Calculated properties

With HSE06 on r2SCAN+rVV10 geometries, we obtain for an unsupported (001) nanosheet comprising 8 cationic layers of m-ZrO2 (P21/c) (lateral cell dimensions optimized, as-cut areas used, no adsorbates) (remark: not checked against measurements) a surface energy σ (mean of both faces) of 1.31 J/m², a ΔE_tot w.r.t. the bulk P21/c phase of 275.2 meV per cation and a vacuum-level difference ΔE_vac between the two sides (absolute value) of 0.00 eV.

Calculations on an unsupported (001) nanosheet comprising 8 cationic layers of m-HfO2 (P21/c) (no adsorbates) with r2SCAN+rVV10 (remark: not checked against measurements) yield a surface energy σ (mean of both faces) of 2.04 J/m², a ΔE_tot w.r.t. the bulk P21/c phase of 419.4 meV per cation and a vacuum-level difference ΔE_vac between the two sides (absolute value) of 0.01 eV.

Calculations on an unsupported (011) nanosheet comprising 8 cationic layers of m-Hf0.5Zr0.5O2 (P21/c) (alternating Hf/Zr planes, under -3% in-plane biaxial strain, no adsorbates) with PBEsol in Quantum ESPRESSO on r2SCAN+rVV10 geometries (remark: not checked against measurements) yield a surface energy σ (mean of both faces, relative to the equally strained crystal) of 1.55 J/m².